Simulation summary

Task: estimate the r2SCAN, against HSE06's band edges result for interstitial H in Ag3TaTe3Se [Cmc21].
Answer: donor CTL below the CB minimum 1.37 eV, energy separation between the deepest defect level and the nearest band edge 0.76 eV, acceptor level position above E$_v$ 0.76 eV and H⁺ interstitial formation energy at the valence band edge 1.50 eV

Task: estimate the r2SCAN, against HSE06's band edges result for P on S's site in MgBe2S3 [Cc].
Answer: donor CTL below the CB minimum 2.83 eV, energy separation between the deepest defect level and the nearest band edge 1.79 eV, acceptor level position above E$_v$ 1.79 eV, classical carrier capture barrier ΔE$_b$ 1.52 eV and peak position of the acceptor luminescence band 1.79 eV

Q: What does r2SCAN, against HSE06's band edges give for interstitial Cl in Sc2WO6 [P321]?
A: The donor CTL below the CB minimum is 2.06 eV, the acceptor level position above E$_v$ is 2.47 eV and the energy separation between the deepest defect level and the nearest band edge is 2.06 eV.

Q: What does r2SCAN, against HSE06's band edges give for H in an interstitial position in vaterite-type ErBO$_3$ [C2/c, #15] (remark: 4f levels left out)?
A: The donor CTL below the CB minimum is 3.33 eV, the acceptor level position above E$_v$ is 4.11 eV, the energy separation between the deepest defect level and the nearest band edge is 3.33 eV and the E$_f$(H_i⁺) at the VBM referenced to H$_2$(g) is -1.80 eV.

Q: What does r2SCAN, against HSE06's band edges give for Si replacing vanadium in O6 Tl1 U1 V1 [P2$_1$/c, #14]?
A: The donor CTL below the CB minimum is 2.24 eV, the E$_A$ − E$_V$ of the dopant is 1.57 eV and the energy separation between the deepest defect level and the nearest band edge is 1.57 eV.

Task: estimate the r2SCAN, against HSE06's band edges result for Cu in an interstitial position in α-quartz GeO$_2$.
Answer: donor CTL below the CB minimum 0.23 eV and energy separation between the deepest defect level and the nearest band edge 1.97 eV

Task: estimate the r2SCAN, against HSE06's band edges result for interstitial H in Li2Sn2Te3 [R-3m].
Answer: donor CTL below the CB minimum 0.63 eV, acceptor level position above E$_v$ 0.40 eV, energy separation between the deepest defect level and the nearest band edge 0.40 eV and E$_f$(H_i⁺) at the VBM referenced to H$_2$(g) 1.45 eV

Task: estimate the r2SCAN, against HSE06's band edges result for Na in an interstitial position in Be1 O1 [F-43m, #216].
Answer: donor CTL below the CB minimum 1.39 eV, acceptor level position above E$_v$ 7.63 eV and energy separation between the deepest defect level and the nearest band edge 1.39 eV

Task: estimate the r2SCAN, against HSE06's band edges result for H in an interstitial position in Te1 Zn1 [F-43m, #216].
Answer: donor CTL below the CB minimum 1.14 eV, acceptor level position above E$_v$ 1.09 eV, energy separation between the deepest defect level and the nearest band edge 1.09 eV and H⁺ interstitial formation energy at the valence band edge 1.22 eV

Q: What does r2SCAN+rVV10, against HSE06's band edges give for H in an interstitial position in As1 Se2 [P2$_1$/c, #14]?
A: The donor CTL below the CB minimum is 1.09 eV, the acceptor level position above E$_v$ is 0.66 eV, the energy separation between the deepest defect level and the nearest band edge is 0.66 eV and the H⁺ interstitial formation energy at the valence band edge is 0.77 eV.

Task: estimate the r2SCAN, against HSE06's band edges result for interstitial H in Zn2AuAlTe4 [I-42m].
Answer: donor CTL below the CB minimum 0.81 eV, acceptor level position above E$_v$ 0.85 eV, energy separation between the deepest defect level and the nearest band edge 0.81 eV and H⁺ interstitial formation energy at the valence band edge 1.08 eV

Task: estimate the r2SCAN+rVV10, against HSE06's band edges result for H in an interstitial position in In3 S3 Si4 [P-3m1, #164].
Answer: donor CTL below the CB minimum 0.47 eV, acceptor level position above E$_v$ 1.08 eV, energy separation between the deepest defect level and the nearest band edge 0.47 eV and H⁺ interstitial formation energy at the valence band edge 0.57 eV

Q: What does r2SCAN+rVV10, against HSE06's band edges give for H in an interstitial position in B1 Be4 Cu1 Te6 [C222, #21]?
A: The donor CTL below the CB minimum is 1.75 eV, the acceptor level position above E$_v$ is 0.28 eV, the energy separation between the deepest defect level and the nearest band edge is 0.28 eV and the H⁺ interstitial formation energy at the valence band edge is 1.47 eV.

Task: estimate the r2SCAN, against HSE06's band edges result for H in an interstitial position in Cu1 Ge2 P3 [Cc, #9].
Answer: donor CTL below the CB minimum 0.05 eV, acceptor level position above E$_v$ 0.59 eV, energy separation between the deepest defect level and the nearest band edge 0.05 eV and H⁺ interstitial formation energy at the valence band edge 1.29 eV

Task: estimate the r2SCAN, against HSE06's band edges result for interstitial H in La3SbO7 [Cmcm].
Answer: donor CTL below the CB minimum 1.06 eV, acceptor level position above E$_v$ 3.55 eV, energy separation between the deepest defect level and the nearest band edge 1.06 eV and E$_f$(H_i⁺) at the VBM referenced to H$_2$(g) -1.87 eV

Task: estimate the r2SCAN, against HSE06's band edges result for H in an interstitial position in Ge1 O4 Si1 [P3$_1$21, #152].
Answer: donor CTL below the CB minimum 1.89 eV, acceptor level position above E$_v$ 4.62 eV, energy separation between the deepest defect level and the nearest band edge 1.89 eV and E$_f$(H_i⁺) at the VBM referenced to H$_2$(g) -2.25 eV